Simulation summary

With HSE06-D3//r²SCAN+rVV10, we obtain for O2/monolayer MoSe2, freestanding (coverage 0.66 per nm², intact) (remark: not checked against measurements; at best metastable, as a reacted form is lower in r2SCAN+rVV10) an E_slab+ads − E_slab − E_ads,free of -0.11 eV.
With optB88-vdW//rev-vdW-DF2, we obtain for Ir(CH2CHCH2)3 adsorbed on Ir(111) precovered with 5.6 CO per nm² (1.61 nm² cell) (remark: the same calculation in rev-vdW-DF2 missed its lab check on clean surfaces) a chemisorption or physisorption energy (negative if bound) of -1.43 eV.
Calculations on MoCl5 on clean β-Ga2O3(010) (coverage 0.73 per nm², intact) with HSE06-D3//r²SCAN+rVV10 (remark: not checked against measurements; partly dissociated, with a bond stretched by over 18%; the gap nearly closes, so it's sensitive to the cell and method; the surface is metastable, as it has a lower form; at best metastable, as a reacted form is lower in r2SCAN+rVV10; a bond of the surface opens) yield an E_slab+ads − E_slab − E_ads,free of -4.02 eV.
Calculations on WCl5 adsorbed on bare monoclinic HfO2(001) (coverage 0.95 per nm², intact) with r²SCAN+rVV10 (remark: not checked against measurements; the surface is metastable, as it has a lower form; at best metastable, as a reacted form is lower in r2SCAN+rVV10) yield an E_slab+ads − E_slab − E_ads,free of -3.91 eV.
Calculations on NH3 adsorbed on Ru(10-15) precovered with p-cymene at 0.6 molecules per nm² (1.69 nm² cell, cymene: p-cymene) with rev-vdW-DF2 (remark: this method missed its lab check on clean surfaces; the search may have missed a lower arrangement of the layer) yield a chemisorption or physisorption energy (negative if bound) of -1.21 eV.
Calculations on ZrCp2Cl2 adsorbed on Al-terminated D023-ZrAl3(110) with rev-vdW-DF2 (remark: this method missed its lab check) yield a chemisorption or physisorption energy (negative if bound) of -0.99 eV and a ΔE_form (ref. Zr(s), CH4(g), HCl(g), H2(g)) of 5.55 eV.
Calculations on (CH3)2NNH2 on Mo(110) precovered with 1.7 ethylbenzene molecules per nm² (1.75 nm² cell, PhEt: ethylbenzene) with r²SCAN+rVV10//rev-vdW-DF2 (remark: the same calculation in rev-vdW-DF2 missed its lab check on clean surfaces; the search may have missed a lower arrangement of the layer) yield a chemisorption or physisorption energy (negative if bound) of -1.43 eV.
With RPBE-D3//r²SCAN+rVV10, we obtain for MoO2Cl2 on Si(111) terminated by one OH group per surface Si atom (coverage 0.87 per nm², intact) (remark: not checked against measurements; the gap nearly closes, so it's sensitive to the cell and method; an idealized termination; at best metastable, as a reacted form is lower in r2SCAN+rVV10) an E_slab+ads − E_slab − E_ads,free of -0.65 eV.
With ωB97M-V//r²SCAN+rVV10, we obtain for HfCp(NMe2)3 adsorbed on a free monolayer of WS2 (coverage 0.72 per nm², intact) (remark: not checked against measurements) an E_slab+ads − E_slab − E_ads,free of -0.91 eV.
Calculations on EtOH adsorbed on fluorinated α-Al2O3(1-102), with 8.2 terminal F and 8.2 bridging F per nm² (coverage 0.82 per nm², intact) with RPBE-D3//r²SCAN+rVV10 (remark: not checked against measurements; the surface is metastable, as it has a lower form; a bond of the surface opens) yield an E_slab+ads − E_slab − E_ads,free of -1.95 eV.
With RPBE//rev-vdW-DF2, we obtain for Si3H8* on acac-precovered NiSi(111) (mixed Ni–Si termination, 1.9 acac ligands/nm²) (1.54 nm² cell, acac: acetylacetonate) (remark: the same calculation in rev-vdW-DF2 missed its lab check on clean surfaces; an adsorbed state may be short-lived) a chemisorption or physisorption energy (negative if bound) of 0.50 eV.
Calculations on Et2Zn on the bare (110) face of GaSb (coverage 0.63 per nm², intact) with r²SCAN+rVV10 (remark: this method missed its lab check; at best metastable, as a reacted form is lower in r2SCAN+rVV10) yield an E_slab+ads − E_slab − E_ads,free of -0.99 eV.
With rev-vdW-DF2, we obtain for atomic Cl adsorbed on Si-terminated TaSi2(10-12) precovered with 6.5 I per nm² (1.53 nm² cell) (remark: this method missed its lab check on clean surfaces; the surface itself rearranges; the search may have missed a lower arrangement of the layer) a chemisorption or physisorption energy (negative if bound) of -2.81 eV and a change in adsorption energy relative to the clean surface (positive = weaker binding) of 0.81 eV.
Calculations on GaMe3 adsorbed on α-cristobalite SiO2(101) with 4.9 Si-H per nm² (coverage 0.61 per nm², intact) with rev-vdW-DF2//r²SCAN+rVV10 (remark: not checked against measurements) yield an E_slab+ads − E_slab − E_ads,free of -0.38 eV.
Calculations on CoCl2(ads) on (Co,Si)-terminated CoSi(100) with CH3(ads) already present at 6.8 nm⁻² (1.17 nm² cell) with rev-vdW-DF2 (remark: this method missed its lab check on clean surfaces; the layer rearranges into a higher form than its reference, and a lower one may exist) yield a chemisorption or physisorption energy (negative if bound) of -2.74 eV and a change in adsorption energy relative to the clean surface (positive = weaker binding) of 1.24 eV.
Calculations on Al/Ru-terminated RuAl(110) with adsorbed CO with r²SCAN+rVV10//rev-vdW-DF2 (remark: the same calculation in rev-vdW-DF2 missed its lab check; the slab's lower magnetic state isn't used) yield a chemisorption or physisorption energy (negative if bound) of -2.42 eV and a ΔE_form with CH4, H2O and H2 gases as the energy reference of 0.65 eV.